Compound	Symmetry	Case	Functional	Remark	Result
NiLaAs2	P4/nmm	-	rMS-RPBEl	-	density of states within about 0.2 eV of the Fermi level 0.702 states/eV per atom
Ni5Fe	Pmmm	-	WC	-	density of states within about 0.2 eV of the Fermi level 1.130 states/eV per atom; spin polarisation near the Fermi level -69.02 %; largest spin moment on one atom 2.638 μB
CS2	P63/mmc	at 1.5 GPa	r2SCAN+D3(BJ)	-	density of states within about 0.2 eV of the Fermi level 0.583 states/eV per atom; enthalpy relative to the Pnma structure 1452 meV/atom
PbRhSc3Y3Si	P-6	ε_biax = -1.2% in the (0001) plane	DFT (r2SCAN)	doubtful: the average over energy may be far from the value at the Fermi level itself, and can even change the other way	density of states within about 0.2 eV of the Fermi level 0.968 states/eV per atom
WCrP8	C2	-	DFT (PBEsol)	-	density of states within about 0.2 eV of the Fermi level 0.157 states/eV per atom
Co2FeSi	Fm-3m	-	WC	doubtful: the average over energy may be far from the value at the Fermi level itself, and can even change the other way	density of states within about 0.2 eV of the Fermi level 1.219 states/eV per atom
Hg2SnPb2Se5	I4mm	-	hybrid DFT (HSE06)	-	density of states within about 0.2 eV of the Fermi level 0.177 states/eV per atom
hcp ruthenium	-	ε_biax = -0.8% in the (0001) plane	DFT-LDA	-	density of states within about 0.2 eV of the Fermi level 0.736 states/eV per atom; mean Fermi velocity 7.377 10⁵ m/s; energy relative to the unstrained cell 3.948 meV/atom; mean in-plane stress, positive in tension -6.285 GPa
IrCr5	P4/mmm	ε_biax = +3% in the (001) plane	DFT (r2SCAN)	doubtful	density of states within about 0.2 eV of the Fermi level 0.602 states/eV per atom; spin polarisation near the Fermi level 63.21 %; largest spin moment on one atom 2.120 μB
Ru2B3	P63/mmc	-	WC	-	density of states within about 0.2 eV of the Fermi level 0.188 states/eV per atom
TiV4C5	R-3m	ε_biax = -1% in the (0001) plane	DFT (PBEsol)	-	density of states within about 0.2 eV of the Fermi level 0.421 states/eV per atom; energy relative to the unstrained cell 3.654 meV/atom; mean in-plane stress, positive in tension -6.770 GPa
YZr2Au4Zn	R-3m	on the lattice of YZr2Rh4Zn	DFT-LDA	-	density of states within about 0.2 eV of the Fermi level 0.625 states/eV per atom
IrBaK2O5	Immm	under 6 GPa pressure	BLYP	-	density of states within about 0.2 eV of the Fermi level 0.637 states/eV per atom
TiPtAl2	P4/mmm	on the lattice of TiNiAl2	MS-PBEl	-	density of states within about 0.2 eV of the Fermi level 0.319 states/eV per atom; mean Fermi velocity 4.691 10⁵ m/s
IrMg2Ca	Cmcm	-	DFT (PBEsol)	-	density of states within about 0.2 eV of the Fermi level 0.403 states/eV per atom
CrCu2Pd	Fm-3m	-	TASK	not the ground state	density of states within about 0.2 eV of the Fermi level 0.332 states/eV per atom; mean Fermi velocity 6.482 10⁵ m/s; spin polarisation near the Fermi level 14.65 %; largest spin moment on one atom 4.005 μB
Ni4Co2FeMn	Pmm2	ε_biax = -1.5% in the (001) plane	DFT-LDA	-	density of states within about 0.2 eV of the Fermi level 1.119 states/eV per atom; spin polarisation near the Fermi level -12.75 %; largest spin moment on one atom 3.028 μB
1T-niobium diselenide	P-3m1	uniaxial [1-100] strain of +2.4%, laterally clamped	optB88-vdW	-	density of states within about 0.2 eV of the Fermi level 0.666 states/eV per atom; mean Fermi velocity 4.076 10⁵ m/s
SnSc3O	Pm-3m	-	MGGAC	-	density of states within about 0.2 eV of the Fermi level 0.957 states/eV per atom
Al5Rh2Ta	I4/mmm	under 6 GPa pressure	optB86b-vdW	-	density of states within about 0.2 eV of the Fermi level 0.168 states/eV per atom
Mo2Ta5	C2/m	-	r2SCAN+rVV10	-	density of states within about 0.2 eV of the Fermi level 0.839 states/eV per atom
La2BaO2	I4/mmm	-	rSCAN	doubtful: the average over energy may be far from the value at the Fermi level itself, and can even change the other way	density of states within about 0.2 eV of the Fermi level 0.894 states/eV per atom
Mg2Zr2Mn	I4/mmm	-1% uniaxial strain along [110]	vdW-DF	-	density of states within about 0.2 eV of the Fermi level 0.778 states/eV per atom
PbSnBa2O6	P4/mmm	-	DFT (r2SCAN)	-	density of states within about 0.2 eV of the Fermi level 0.083 states/eV per atom